{"compound": "NbHfC2", "space_group": "P-3m1, trigonal", "method": "MACE-MPA-0 (machine-learned potential)", "bulk modulus [GPa]": 241}
{"compound": "A15 Mo3Ge", "space_group": "Pm-3n, cubic", "method": "DFT (PBEsol)", "bulk modulus [GPa]": 258}